Simulation summary

At the DFT (PBEsol) level, ZnSb2SeSCl2 (Cm, #8) (remark: doubtful) shows an average electronic part of the relative permittivity of 8.530 and a zero-frequency electronic refractive index (directional average) of 2.921.
At the AK13 level, Li2SiSe3 (Cc, #9) shows an average electronic part of the relative permittivity of 4.184 and a zero-frequency electronic refractive index (directional average) of 2.045.
According to DFT (PBEsol), ordered Hf0.5Ti0.5NiSi (R3m, #160) (remark: doubtful) has an average electronic part of the relative permittivity of 20.64 and a zero-frequency electronic refractive index (directional average) of 4.543.
At the EV93 level, Mg2AgAlSe4 (I-42m, #121) shows an average electronic part of the relative permittivity of 5.100 and a zero-frequency electronic refractive index (directional average) of 2.258.
According to N12, SbGaS3 (R3m) (remark: doubtful) has an average electronic part of the relative permittivity of 11.34 and a zero-frequency electronic refractive index (directional average) of 3.368.
At the DFT (PBEsol) level, K2SrSb2O7 (I4/mmm, #139) (remark: doubtful) shows an average electronic part of the relative permittivity of 4.204 and a zero-frequency electronic refractive index (directional average) of 2.050.
At the DFT (PBEsol) level, rhombohedral LaGaO3 (R-3c) shows an average electronic part of the relative permittivity of 5.052, a zero-frequency electronic refractive index (directional average) of 2.248 and a linear birefringence (e-ray index minus o-ray index) of -0.061.
According to DFT-LDA, rubidium hexafluorosilicate (Fm-3m, #225) has an average electronic part of the relative permittivity of 1.970, a zero-frequency electronic refractive index (directional average) of 1.404 and a linear birefringence (e-ray index minus o-ray index) of 0.000. Experimentally, it has a refractive index of 1.3534 (at 589 nm).
At the DFT (PBEsol) level, Cs3KAg2P2 (Pm) (remark: doubtful) shows an average electronic part of the relative permittivity of 7.121 and a zero-frequency electronic refractive index (directional average) of 2.668.
According to N12, ordered Zr0.5Ti0.5PtSi (P-4m2, #115) (remark: doubtful) has an average electronic part of the relative permittivity of 17.51 and a zero-frequency electronic refractive index (directional average) of 4.185.
According to DFT (PBEsol), InAlPAs (Pmm2) (-1.5% uniaxial strain along [001]) (remark: doubtful) has an average electronic part of the relative permittivity of 10.61 and a zero-frequency electronic refractive index (directional average) of 3.257.
According to HLE16, cesium uranyl chloride (C2/m, #12) (+4.5% biaxial strain in the (010) plane) has an average electronic part of the relative permittivity of 2.514 and a zero-frequency electronic refractive index (directional average) of 1.585. In experiments on unstrained Cs2UO2Cl4 (C2/m), the refractive index is 1.695 (at 589 nm, greatest principal value).